Calculated properties

Calculations on rhombohedral molybdenum(IV) sulfide (uniaxial [11-20] strain of +1.2%) with PBE+D3(BJ) yield a lowest optical phonon at the zone centre (negative if imaginary) of 284.5 cm⁻¹.

Calculations on lithium orthothiophosphate (Li3PS4) in I-42m with PBE yield a volume of 19.9 Å³/atom.

Calculations on FeNi3CuAl3 in P4mm with SCAN (remark: doubtful: it includes the strain energy of another functional's geometry) yield a formation energy of -0.45 eV/atom.

With PBE, we obtain for hcp titanium an elastic Debye temperature of 393.1 K. In experiments on it, the Debye temperature is 426 K (hcp, 0 K, calorimetric).

Calculations on TaBiV2O10 in Pm with HSE06 yield a computed band gap of 0.99 eV.

With PBEsol, we obtain for sodium tetrathiophosphate (Na3PS4) in I-43m a shear modulus (Hill average) of 4.71 GPa, a Young's modulus (Hill average) of 13.33 GPa, an elastic constant C11 of 50.81 GPa, an elastic constant C12 of 14.25 GPa and an elastic constant C44 of 0.95 GPa.

With PBEsol, we obtain for PtZnSeTe in P4/mmm (uniaxial [110] strain of -2.4%) a computed band gap of 0.00 eV.

With LDA, we obtain for niobium monophosphide (NbP) in P63/mmc (lattice parameters set to VP values) a density of states within about 0.2 eV of the Fermi level of 0.351 states/eV per atom and a mean Fermi velocity of 4.329 10⁵ m/s.

With LDA (VWN), we obtain for Co3NiPt4 in Im-3m a computed band gap of 0.00 eV.

Calculations on D023 hafnium trialuminide in I4/mmm ((110)-plane biaxial strain: +2%) with PET-OMat-S (machine-learned potential) yield an energy relative to the unstrained cell of 9.285 meV/atom and a mean in-plane stress, positive in tension of 4.233 GPa.

Calculations on LaZn in Pm-3m with r2SCAN+rVV10 yield a density of states within about 0.2 eV of the Fermi level of 0.987 states/eV per atom and a mean Fermi velocity of 4.202 10⁵ m/s.

With PBEsol, we obtain for BaSr2Nb3O9 in P4/mmm ((110)-plane biaxial strain: +2.4%) a volume of 13.5 Å³/atom.

With r2SCAN+D3(BJ), we obtain for zinc gallium sulfide (ZnGa2S4) in R3m a volume of 19.7 Å³/atom.

Calculations on ordered HfS0.5Se1.5 in Cm with rev-vdW-DF2 yield a hole mass (harmonic mean over directions) of 0.260 m_e.

With PBEsol, we obtain for Sc3In2AlN6 in C2/m (-1.6% biaxial strain in the (001) plane) a computed smallest direct gap of 1.358 eV.

With PBE, we obtain for Mo2Ru3 in R-3m (-2% biaxial strain in the (10-10) plane) a volume of 14.3 Å³/atom.

Calculations on barium triselenide (BaSe3) in P-421m ((001)-plane biaxial strain: +1.5%) with vdW-DF-cx (remark: without LO-TO splitting) yield a highest zone-center phonon of 222 cm-1.

Calculations on Os4GeSi3 in R3 (+3% biaxial strain in the (11-20) plane) with MACE-MPA-0 (machine-learned potential) yield a volume of 14.6 Å³/atom.

Calculations on Pb2ZrSnO6 in R3m (at 7.5 GPa) with PBEsol yield a density of 8.880 g/cm³, a mean distance to the nearest neighbour of 2.101 Å and a shortest distance from Pb to another atom of 2.464 Å.

Calculations on GeP2Te4 in I-4m2 (under 4 GPa pressure) with PBEsol (remark: doubtful) yield a density of states within about 0.2 eV of the Fermi level of 0.526 states/eV per atom.

With PBE, we obtain for AgBiSeTe in R3m a hole mass (harmonic mean over directions) of 0.259 m_e.

Calculations on Sc2Ti2O7 in C2/m with r2SCAN yield a lattice constant a of 6.374 Å, a lattice constant b of 8.923 Å, a lattice constant c of 5.182 Å, a density of 3.410 g/cm³, a mean distance to the nearest neighbour of 1.876 Å and a β of the conventional cell of 100.3 °.

With HSE06, we obtain for In3Al2P4Sb in P1 (on the lattice of In3Al2As4Sb) a computed band gap of 1.10 eV.

Calculations on In4GaAlP6 in Pm (uniaxial [100] strain of +3%) with HSE06@PBE yield a computed smallest direct gap of 1.343 eV.